Simulation summary

amorphous InGaZnO₄ generated with a cooling rate of 3 K/ps, O atom (bonded to 1 In and 2 Ga; 2.63 Å from the defect) at an O vacancy holding two H (charge 0; as two H on metals; the missing O was bonded to 2 In and 1 Ga; nearest metals Ga at 1.9 Å, In at 2.0 Å, In at 2.5 Å, Zn at 3.1 Å and Ga at 3.4 Å) | DFT (r2SCAN) (remark: not checked against measurements; a learned potential made the glass; with the core hole its sign may differ) | initial-state O 1s binding energy relative to the average for oxygen in the defect-free film -0.33 eV | initial-state contribution to the O 1s binding energy shift, referenced to the same atom with no defect present 0.11 eV